DFT results

According to r²SCAN, RhCoY in No. 74 has a magnetisation of 0.41 T and a spin polarisation at Fermi level of -45 %.
At the r²SCAN level, CoHf₂B₂ in No. 65 shows a magnetisation of 0.23 T and a spin polarisation at Fermi level of 50 %.
According to r²SCAN, Sc₂P in No. 62 has a magnetisation of 0.076 T and a spin polarisation at Fermi level of 9 %.
According to r²SCAN, Mn₃Ni₃S₈ in No. 166 has a magnetisation of 0.37 T and a spin polarisation at Fermi level of 11 %.
According to r2SCAN+U+rVV10, CrTl₃Rb₃Cl₈ in No. 12 has a magnetisation of 0.091 T.
At the r2SCAN+rVV10 level, EuBr3·6H2O in P2/c shows a magnetisation of 0.26 T.
According to r2SCAN+rVV10, C₂₄H₃₀N₈NiO₁₂ in No. 2 has a magnetisation of 0.035 T and a spin polarisation at Fermi level of 81 %.
According to r²SCAN, Ag3TiBr2F6 in C2/m has a magnetisation of 0.049 T and a spin polarisation at Fermi level of -56 %.
According to r²SCAN, YSc3 in Cmcm has a magnetisation of 0.29 T and a spin polarisation at Fermi level of -12 %.
At the r2SCAN+U+rVV10 level, NaV5Br12 in P1 shows a magnetisation of 0.20 T.
At the r2SCAN+U level, Ni₆P₇O₂₄ in No. 11 shows a magnetisation of 0.34 T and a spin polarisation at Fermi level of -2 %.
At the r2SCAN+U level, Ba2MnO3F in P4/nmm shows a magnetisation of 0.42 T and a spin polarisation at Fermi level of 100 %.
At the r2SCAN+rVV10 level, AmKBr₃ in No. 63 shows a magnetisation of 0.48 T.
At the r2SCAN+rVV10 level, GdNa₃At₆ in No. 5 shows a magnetisation of 0.20 T.
At the r²SCAN level, YLa₂B₁₀O₁₉ in No. 5 shows a magnetisation of 0.035 T and a spin polarisation at Fermi level of 100 %.
According to r2SCAN+U, Cu₂CeTlF₈ in No. 97 has a magnetisation of 0.064 T.
At the r2SCAN+U level, NaLi2TiCl6 in P1 shows a magnetisation of 0.055 T.
At the r²SCAN level, Al₂Pd₃Eu in No. 191 shows a magnetisation of 0.76 T and a spin polarisation at Fermi level of 54 %.
According to r2SCAN+rVV10, PuTlBr₅ in No. 15 has a magnetisation of 0.20 T.
At the r2SCAN+U+rVV10 level, CrK₂Cl₆ in No. 225 shows a magnetisation of 0.11 T and a spin polarisation at Fermi level of 58 %.
According to r²SCAN, Rb3ReBr2F6 in C2/m has a magnetisation of 0.067 T.
At the r2SCAN+rVV10 level, PuLa₂Cs₃S₆ in No. 12 shows a magnetisation of 0.15 T.
At the r2SCAN+rVV10 level, PaCs₄O₅ in No. 79 shows a magnetisation of 0.049 T and a spin polarisation at Fermi level of -100 %.
At the r²SCAN level, Y4Sn2N in I4/mmm shows a magnetisation of 0.039 T and a spin polarisation at Fermi level of 49 %.